AlB$_5$N$_4$P$_2$ in P-6m2; GFN1-xTB (tight binding); cell volume per atom: 12.3 Å3/atom